First-principles data

Q: What does HSE06 on r2SCAN geometries give for a Ga atom (bonded to 4 O; 3.96 Å from the defect) at interstitial H (charge -1; as H on metal; nearest metals In at 1.7 Å, Ga at 2.7 Å, Zn at 3.0 Å, Zn at 3.3 Å and Ga at 3.5 Å) in InGaZnO4 in a low-density amorphous state at 5.24 g/cm³ (remark: such values missed their lab check; a learned potential made the glass; usually not the lowest form at this charge)?
A: The quadrupole interaction constant C_Q of the ⁷¹Ga nucleus is 17.7 MHz.